Simulation summary

Task: estimate the PET-OMAD-S (machine-learned potential) result for Ba2CdP2 (100) (space group Cmc21, #36) (8.9 Å slab).
Answer: surface energy 0.76 J/m²

Task: estimate the GW (G0W0@r²SCAN) result for a freestanding sheet of InNbO3 (space group R-3, #148) (2-layer-thick film).
Answer: calculated band gap 2.44 eV